| crystal | symmetry | system | theory | remark | result |
|---|---|---|---|---|---|
| BN0.964Sb0.036 | P2_1/m | chemically disordered alloy | r2SCAN+rVV10 | The cell didn't keep the structure that is given, since its atoms moved up to 2.7 Å from their sites and it was strained by 63%, so its values are those of a distorted form | ⟨B–N⟩ bond length 2.17 Å; ⟨B–Sb⟩ bond length 2.78 Å |
| Pb0.743Ge0.257Te | Fm-3m | random alloy | r2SCAN+rVV10 | The cell didn't keep the structure that is given, since the atoms of one kind of site moved 0.10 Å together, so its values are those of a distorted form | ⟨Pb–Te⟩ bond length 3.24 Å; ⟨Ge–Te⟩ bond length 3.11 Å |
| InLaO3 | Ia-3 | chemically disordered alloy | r²SCAN | The cell didn't keep the structure that is given, since its atoms moved up to 0.9 Å from their sites, so its values are those of a distorted form | ⟨In–O⟩ bond length 2.24 Å; ⟨La–O⟩ bond length 2.42 Å |
| (La0.35Bi0.65)2Sn2O7 | Fd-3m | chemically disordered alloy | r²SCAN | The cell didn't keep the structure that is given, since the atoms of one kind of site moved 0.31 Å together, so its values are those of a distorted form | ⟨La–O⟩ bond length 2.56 Å; ⟨Bi–O⟩ bond length 2.59 Å |
| Pb0.867Rh0.133Se | Fm-3m | chemically disordered alloy | r2SCAN+rVV10 | The cell didn't keep the structure that is given, since its atoms moved up to 1.2 Å from their sites, so its values are those of a distorted form | ⟨Pb–Se⟩ bond length 3.09 Å; ⟨Rh–Se⟩ bond length 2.72 Å |
| Ba5V1.25Co3.75O14 | C2/m | chemically disordered alloy | r2SCAN+U | The cell didn't keep the structure that is given, since the atoms of one kind of site moved 0.35 Å together, so its values are those of a distorted form | ⟨V–O⟩ bond length 1.86 Å; ⟨Co–O⟩ bond length 1.91 Å |
| In0.867Bi0.133N | P6_3mc | chemically disordered alloy | r²SCAN | The cell didn't keep the structure that is given, since its atoms moved up to 1.4 Å from their sites, so its values are those of a distorted form | ⟨In–N⟩ bond length 2.17 Å; ⟨Bi–N⟩ bond length 2.37 Å |
| Ba0.5Sr1.5ZnWO6 | Fm-3m | random alloy | r²SCAN | The cell didn't keep the structure that is given, since the atoms of one kind of site moved 0.25 Å together, so its values are those of a distorted form | ⟨Ba–O⟩ bond length 2.86 Å; ⟨Sr–O⟩ bond length 2.82 Å |
| Zn0.629Pb0.371Se | F-43m | random alloy | r²SCAN | The cell didn't keep the structure that is given, since its atoms moved up to 1.5 Å from their sites and it was strained by 8%, so its values are those of a distorted form | ⟨Zn–Se⟩ bond length 2.49 Å; ⟨Pb–Se⟩ bond length 2.98 Å |
| In0.625Rh0.375N | P63mc | random alloy | r²SCAN | The cell didn't keep the structure that is given, since its atoms lie 0.29 Å (rms) from their sites, so its values are those of a distorted form | ⟨In–N⟩ bond length 2.17 Å; ⟨Rh–N⟩ bond length 2.03 Å |
| Bi2O1.875S1.125 | P2_1/c | chemically disordered alloy | r²SCAN | The cell didn't keep the structure that is given, since its atoms moved up to 2.2 Å from their sites, so its values are those of a distorted form | ⟨Bi–O⟩ bond length 2.21 Å; ⟨Bi–S⟩ bond length 2.72 Å |
| Cu1.75In0.25O | Pn-3m | random alloy | r²SCAN | The cell didn't keep the structure that is given, since its atoms lie 0.33 Å (rms) from their sites and it was strained by 4%, so its values are those of a distorted form | ⟨Cu–O⟩ bond length 1.85 Å; ⟨In–O⟩ bond length 2.37 Å |
| Hg0.733Ru0.267S | F-43m | chemically disordered alloy | r2SCAN+rVV10 | The cell didn't keep the structure that is given, since its atoms moved up to 1.1 Å from their sites, so its values are those of a distorted form | ⟨Hg–S⟩ bond length 2.63 Å; ⟨Ru–S⟩ bond length 2.27 Å |
| Ru0.25Ti0.75 | P6_3/mmc | chemically disordered alloy | r²SCAN | The cell didn't keep the structure that is given, since the atoms of one kind of site moved 0.43 Å together, its atoms lie 0.42 Å (rms) from their sites and it was strained by 11%, so its values are those of a distorted form | avg. bond distance d(Ru–Ru) 2.94 Å; ⟨Ru–Ti⟩ bond length 2.82 Å; avg. bond distance d(Ti–Ti) 2.92 Å |
| Sr0.095Ba0.905TiO3 | Pm-3m | random alloy | r²SCAN | The cell didn't keep the structure that is given, since the atoms of one kind of site moved 0.14 Å together, so its values are those of a distorted form | ⟨Sr–O⟩ bond length 2.81 Å; ⟨Ba–O⟩ bond length 2.84 Å |
| Sn0.25Pt0.75O2 | P42/mnm | random alloy | r²SCAN | The cell didn't keep the structure that is given, since the atoms of one kind of site moved 0.23 Å together, so its values are those of a distorted form | ⟨Sn–O⟩ bond length 2.05 Å; ⟨Pt–O⟩ bond length 2.01 Å |
| Ni0.75Sn0.25O | P1 | random alloy | r2SCAN+U | The cell didn't keep the structure that is given, since its atoms moved up to 2.6 Å from their sites and it was strained by 18%, so its values are those of a distorted form | ⟨Ni–O⟩ bond length 2.20 Å; ⟨Sn–O⟩ bond length 2.72 Å |
| Zn0.622Pb0.378S | F-43m | chemically disordered alloy | r²SCAN | The cell didn't keep the structure that is given, since its atoms moved up to 1.4 Å from their sites and it was strained by 6%, so its values are those of a distorted form | ⟨Zn–S⟩ bond length 2.37 Å; ⟨Pb–S⟩ bond length 2.88 Å |
| Pb0.733Rh0.267Se | Fm-3m | chemically disordered alloy | r2SCAN+rVV10 | The cell didn't keep the structure that is given, since its atoms moved up to 1.4 Å from their sites and it was strained by 7%, so its values are those of a distorted form | ⟨Pb–Se⟩ bond length 3.14 Å; ⟨Rh–Se⟩ bond length 2.72 Å |
| Ge0.75Pd0.25S | Pnma | chemically disordered alloy | r2SCAN+rVV10 | The cell didn't keep the structure that is given, since its atoms moved up to 1.0 Å from their sites, so its values are those of a distorted form | ⟨Ge–S⟩ bond length 2.46 Å; ⟨Pd–S⟩ bond length 2.50 Å |
| Pb0.733La0.267Se | Fm-3m | random alloy | r2SCAN+rVV10 | The cell didn't keep the structure that is given, since its atoms moved up to 0.9 Å from their sites and it was strained by 5%, so its values are those of a distorted form | ⟨Pb–Se⟩ bond length 3.18 Å; ⟨La–Se⟩ bond length 3.03 Å |
| Al2.533Y1.467C3 | R-3m | chemically disordered alloy | r²SCAN | The cell didn't keep the structure that is given, since its atoms moved up to 1.5 Å from their sites, so its values are those of a distorted form | ⟨Al–C⟩ bond length 2.02 Å; ⟨Y–C⟩ bond length 2.38 Å |
| In0.633Bi0.367N | P6_3mc | chemically disordered alloy | r²SCAN | The cell didn't keep the structure that is given, since its atoms moved up to 1.6 Å from their sites, so its values are those of a distorted form | ⟨In–N⟩ bond length 2.18 Å; ⟨Bi–N⟩ bond length 2.44 Å |
| SrHf0.375Sn0.625O3 | I4/mcm | chemically disordered alloy | r²SCAN | The cell didn't keep the structure that is given, since the atoms of one kind of site moved 0.32 Å together, so its values are those of a distorted form | ⟨Hf–O⟩ bond length 2.07 Å; ⟨Sn–O⟩ bond length 2.06 Å |